{"formula": "CdBaPF", "sg": "P4/nmm", "case": "under biaxial strain of +4.5% in the (001) plane, other dimensions fixed", "xc": "HSE06@PBE", "computed band-gap energy [eV]": 1.63}